Compound	System	Functional	Remark	Result
O vacancy near the interface of HfO2/SiO2 on Si(001) (model 2)	located 3.7 Å into the amorphous HfO₂ film from interface 3, the second SiO₂/HfO₂ interface, bonded to 3 Hf atoms	TASK	one site in one model; a metastable level in HSE06; a lower structure may be missing; the same calculation in HSE06 missed its lab check	Fermi energy relative to the Si VBM at which charge states +2 and +1 are equally stable 0.95 eV
near-interface O vacancy with incorporated H in the SiO₂/Si(001) stack	at a depth of 0.3 Å in the Si from interface 1	HISS	one site in one model; its depth differs with its charge; the same calculation in HSE06 missed its lab check	Fermi energy relative to the Si VBM at which charge states +1 and 0 are equally stable 0.86 eV; Fermi energy relative to the Si VBM at which charge states 0 and -1 are equally stable 1.36 eV
V_Si near the Si₃N₄/Si(001) interface	at a depth of 3.8 Å in the Si from interface 1	TASK	one site in one model; the defect moves or rebonds away from this site; includes a wider rearrangement of the stack; the carrier is trapped on other atoms nearby; its rebonding leaves an atom further out short of a bond; the same calculation in HSE06 missed its lab check	Fermi energy relative to the Si VBM at which charge states 0 and -1 are equally stable 0.49 eV
near-interface O vacancy with incorporated F in the Si₄O₅N₂/Si(001) stack	d_int = 0.6 Å (in a-Si₄O₅N₂, from interface #1)	HSE06	one site in one model; this method missed its lab check	Fermi energy relative to the Si VBM at which charge states +1 and 0 are equally stable 0.45 eV; Fermi energy relative to the Si VBM at which charge states 0 and -1 are equally stable 0.60 eV
complex of hydrogen with silicon-site phosphorus close to where HfO₂ meets (001)-oriented Si	0.4 Å deep in Si, interface 1, top HfO₂/Si(001) interface	HSE06	one site in one model; one charge is only metastable; the passivant doesn't stay bonded at the defect; includes a wider rearrangement of the stack; this method missed its lab check	Fermi energy relative to the Si VBM at which charge states +1 and 0 are equally stable -0.32 eV; Fermi energy relative to the Si VBM at which charge states 0 and -1 are equally stable 2.50 eV; Fermi energy relative to the Si VBM at which charge states -1 and -2 are equally stable -1.06 eV
nitrogen vacancy (V_N) in the vicinity of the Si₂N₂O/Si(001) interface	at a depth of 0.2 Å in the Si from interface 1	HSE06	one site in one model; this method missed its lab check	Fermi energy relative to the Si VBM at which charge states 0 and -1 are equally stable 0.76 eV